Within DFT (PBEsol), wurtzite AlN alloyed with Zn and Zr at 8.33% and 8.33% of the cation sites, respectively ((0001)-oriented film at -2% epitaxial strain, biaxial, one Al₄₀Zn₄Zr₄N₄₈ special quasirandom structure, uniform switching through the hexagonal layered (h-BN-type) phase) (remark: the same calculation in r2SCAN+rVV10 missed its lab check; real films switch at far lower fields) is found to have an intrinsic coercive field from the path's steepest slope (forward) of 37.6 MV/cm and an intrinsic coercive field from the path's steepest slope (backward) of 37.7 MV/cm.
polar orthorhombic (Pca21) Hf0.25Zr0.75O2 with Sr on 3.12% of the cation sites and compensating vacancies on 1.56% of the O sites (stress-free, one quasi-random Zr24Hf7SrO63 cell, uniform polarization reversal with the polar and spacer layers swapping roles) was studied in r2SCAN+rVV10 (remark: this method missed its lab check; real films switch at far lower fields), where its intrinsic coercive field from the path's steepest slope (forward) equals 10.2 MV/cm and its intrinsic coercive field from the path's steepest slope (backward) equals 9.0 MV/cm.
Within DFT-LDA, polar orthorhombic (Pca21) HfO₂ with Gd on 6.25% of the cation sites and compensating vacancies on 1.56% of the O sites ((001)-oriented film at +1% epitaxial strain, biaxial, one Hf₃₀Gd₂O₆₃ special quasirandom structure, uniform switching in which polar layers become spacers and vice versa) (remark: the same calculation in r2SCAN+rVV10 missed its lab check; real films switch at far lower fields) is found to have an intrinsic coercive field from the path's steepest slope (forward) of 17.2 MV/cm and an intrinsic coercive field from the path's steepest slope (backward) of 17.5 MV/cm.
wurtzite AlN alloyed with Mg and Si at 16.7% and 16.7% of the cation sites, respectively ((0001)-oriented film at +1% epitaxial strain, biaxial, one Al₃₂Mg₈Si₈N₄₈ special quasirandom structure, uniform switching through the hexagonal layered (h-BN-type) phase) was studied in DFT-LDA (remark: the same calculation in r2SCAN+rVV10 missed its lab check; real films switch at far lower fields), where its intrinsic coercive field from the path's steepest slope (forward) equals 32.9 MV/cm and its intrinsic coercive field from the path's steepest slope (backward) equals 33.0 MV/cm.
polar orthorhombic (Pca21) Hf0.5Zr0.5O2 with La on 6.25% of the cation sites and Ta on 6.25% of the cation sites ((001) film at 0% biaxial strain, one quasi-random Hf14Zr14La2Ta2O64 cell, uniform polarization reversal through the tetragonal structure) was studied in r2SCAN+rVV10 (remark: this method missed its lab check; probably an upper bound; real films switch at far lower fields), where its intrinsic coercive field from the path's steepest slope (forward) equals 10.7 MV/cm and its intrinsic coercive field from the path's steepest slope (backward) equals 10.7 MV/cm.
Within r2SCAN+rVV10, the polar Pca2₁ phase of Hf₀.₅Zr₀.₅O₂ with 12.5 cat.% La and 6.25 cat.% W (σ = 0, Hf₁₃Zr₁₃La₄W₂O₆₄ SQS (one configuration), homogeneous P reversal through Pbcm, O anions traversing the metal planes) (remark: this method missed its lab check; real films switch at far lower fields) is found to have an intrinsic coercive field from the path's steepest slope (forward) of 16.0 MV/cm and an intrinsic coercive field from the path's steepest slope (backward) of 19.6 MV/cm.
Within DFT (PBEsol), Al- and Cl-doped o-Hf₀.₅Zr₀.₅O₂ (Pca2₁), Al on 6.25% of cation sites and Cl on 3.12% of anion sites (σ = 0, Hf₁₅Zr₁₅Al₂O₆₂Cl₂ SQS (one configuration), homogeneous P reversal through Pbcm, O anions traversing the metal planes) (remark: the same calculation in r2SCAN+rVV10 missed its lab check; real films switch at far lower fields) is found to have an intrinsic coercive field from the path's steepest slope (forward) of 16.2 MV/cm and an intrinsic coercive field from the path's steepest slope (backward) of 16.1 MV/cm.
the polar Pca2₁ phase of HfO₂ with 6.25 cat.% Al and 6.25 cat.% V (σ = 0, Hf₂₈Al₂V₂O₆₄ SQS (one configuration), homogeneous P reversal through Pbcm, O anions traversing the metal planes) was studied in r2SCAN meta-GGA (remark: the same calculation in r2SCAN+rVV10 missed its lab check; real films switch at far lower fields), where its intrinsic coercive field from the path's steepest slope (forward) equals 13.2 MV/cm and its intrinsic coercive field from the path's steepest slope (backward) equals 15.2 MV/cm.